First-principles data

- tetragonal Bi2FeAlO6 [No. 123], at a pressure of 12 GPa: LAK (remark: doubtful: the run may have ended in a false, metastable or unconverged electronic or spin state) density of states within about 0.2 eV of the Fermi level 0.256 states/eV per atom, spin polarisation near the Fermi level -52.36 %, largest spin moment on one atom 2.403 μB
- VZrSe4, atomically thin sheet, biaxial strain ε∥ = +3.6%: revPBE density of states within about 0.2 eV of the Fermi level 0.684 states/eV per atom, spin polarisation near the Fermi level 87.04 %, largest spin moment on one atom 1.551 μB, energy relative to the unstrained cell 22.14 meV/atom, mean in-plane stress, positive in tension 2.223 N/m
- cubic Mg2SmNd [No. 225], at the lattice parameters of Li2SmNd: GGA-PBEsol density of states within about 0.2 eV of the Fermi level 4.013 states/eV per atom, mean Fermi velocity 0.768 10⁵ m/s, spin polarisation near the Fermi level 81.03 %, largest spin moment on one atom 5.790 μB
- NbS2 (niobium disulfide), atomically thin sheet, biaxial strain ε∥ = -1.5%: r²SCAN density of states within about 0.2 eV of the Fermi level 0.550 states/eV per atom
- tetragonal Sr2FeBiO6 [No. 123], at the lattice parameters of Sr2FeNbO6: LAK density of states within about 0.2 eV of the Fermi level 0.064 states/eV per atom, spin polarisation near the Fermi level 37.18 %, largest spin moment on one atom 4.012 μB
- orthorhombic Mn2PtNi [No. 47], +0.5% isotropic strain within the (001) plane: GGA-PBEsol (remark: doubtful) density of states within about 0.2 eV of the Fermi level 1.319 states/eV per atom, mean Fermi velocity 2.163 10⁵ m/s
- trigonal HfZr2N3 [No. 164], -3% (0001) biaxial strain, out-of-plane dimension fixed: GGA-PBEsol density of states within about 0.2 eV of the Fermi level 0.278 states/eV per atom, energy relative to the unstrained cell 45.21 meV/atom, mean in-plane stress, positive in tension -21.94 GPa
- tetragonal MgAg5Cd4 [No. 123], -3% isotropic strain within the (110) plane: GGA-PBE density of states within about 0.2 eV of the Fermi level 0.242 states/eV per atom
- hexagonal Ca2Ge (dicalcium germanide) [No. 194]: LAK density of states within about 0.2 eV of the Fermi level 0.057 states/eV per atom
- BaSnN3 [Pm-3m], at 1.5 GPa: GGA-PBE density of states within about 0.2 eV of the Fermi level 1.177 states/eV per atom
- tetragonal europium titanate, +1.2% isotropic strain within the (001) plane: DFT-LDA (remark: doubtful) density of states within about 0.2 eV of the Fermi level 0.780 states/eV per atom, spin polarisation near the Fermi level 71.56 %
- NiAs-type rhodium monotelluride, at the lattice parameters of RhBi: GGA-PBEsol density of states within about 0.2 eV of the Fermi level 0.680 states/eV per atom, mean Fermi velocity 5.149 10⁵ m/s, Drude plasma energy (mean over directions) 5.915 eV, Drude plasma energy (in the basal plane) 5.559 eV, Drude plasma energy (along c) 6.568 eV, resistivity times mean free path, ρλ (mean over directions) 9.525 10⁻¹⁶ Ω m²
- cubic Sc2AgSn [No. 216]: GGA-PBEsol density of states within about 0.2 eV of the Fermi level 1.675 states/eV per atom, mean Fermi velocity 1.442 10⁵ m/s
- TaNb2N3 [P-3m1], at 10 GPa: GGA-PBEsol density of states within about 0.2 eV of the Fermi level 0.432 states/eV per atom
- rhombohedral Ti4C3 [No. 160]: GGA-PBEsol density of states within about 0.2 eV of the Fermi level 0.392 states/eV per atom
- tetragonal Al2O2Se [No. 139]: WC density of states within about 0.2 eV of the Fermi level 0.138 states/eV per atom
- rhombohedral SrAg4AsBi [No. 160], at the lattice parameters of SrAg4SbBi: SCAN density of states within about 0.2 eV of the Fermi level 0.149 states/eV per atom
- hexagonal HfN (hafnium nitride) [No. 194], -1.5% isotropic strain within the (0001) plane: GGA-PBEsol (remark: doubtful: the k-mesh, or the interpolation on it, may be too coarse) density of states within about 0.2 eV of the Fermi level 0.265 states/eV per atom, mean Fermi velocity 5.462 10⁵ m/s
- tetragonal TiW [No. 123]: LDA (VWN) density of states within about 0.2 eV of the Fermi level 1.336 states/eV per atom, mean Fermi velocity 3.635 10⁵ m/s, largest spin moment on one atom 0.000 μB
- trigonal Si3C2Sn [No. 156], -1.2% isotropic strain within the (0001) plane: GGA-PBE density of states within about 0.2 eV of the Fermi level 0.109 states/eV per atom, energy relative to the unstrained cell 2.653 meV/atom, mean in-plane stress, positive in tension -2.247 GPa
- tetragonal Nb4N3, -2.4% isotropic strain within the (001) plane: DFT-LDA density of states within about 0.2 eV of the Fermi level 0.371 states/eV per atom, energy relative to the unstrained cell 35.17 meV/atom, mean in-plane stress, positive in tension -21.29 GPa
- hexagonal WSiC2 [No. 186]: r²SCAN density of states within about 0.2 eV of the Fermi level 0.341 states/eV per atom
- MoTiSe4, atomically thin sheet, at the lattice parameters of HfTiSe4: GGA-PBEsol density of states within about 0.2 eV of the Fermi level 0.697 states/eV per atom, spin polarisation near the Fermi level -2.36 %, largest spin moment on one atom 0.413 μB
- rhombohedral IrCu6Al [No. 166], -2% isotropic strain within the (0001) plane: r²SCAN density of states within about 0.2 eV of the Fermi level 0.481 states/eV per atom, energy relative to the unstrained cell 11.26 meV/atom, mean in-plane stress, positive in tension -7.143 GPa
- hexagonal Co6PtNi [No. 187]: GGA-PBEsol density of states within about 0.2 eV of the Fermi level 0.696 states/eV per atom, spin polarisation near the Fermi level -53.16 %, largest spin moment on one atom 1.686 μB
- tetragonal LiLaIn6 [No. 123]: RPBE density of states within about 0.2 eV of the Fermi level 0.483 states/eV per atom
- AlB2-type hafnium diboride [No. 191], -1.6% [0001] uniaxial strain: LDA (VWN) density of states within about 0.2 eV of the Fermi level 0.103 states/eV per atom
- B19 MoIr [No. 51], +2% [010] uniaxial strain: DFT-LDA density of states within about 0.2 eV of the Fermi level 0.693 states/eV per atom, mean Fermi velocity 5.527 10⁵ m/s
- orthorhombic Hf4TiB5 [No. 71], at the lattice parameters of Hf4TiC5: r²SCAN density of states within about 0.2 eV of the Fermi level 0.470 states/eV per atom
- Fe3CoMn3 [Cm]: GGA-PBEsol (remark: doubtful) density of states within about 0.2 eV of the Fermi level 1.535 states/eV per atom
- trigonal Sn3Ge4C [No. 156], -2.25% isotropic strain within the (10-10) plane: DFT-LDA density of states within about 0.2 eV of the Fermi level 0.097 states/eV per atom, energy relative to the unstrained cell 11.82 meV/atom, mean in-plane stress, positive in tension -3.732 GPa
- LiAg3 [I4/mmm]: GGA-PBEsol density of states within about 0.2 eV of the Fermi level 0.289 states/eV per atom, mean Fermi velocity 10.80 10⁵ m/s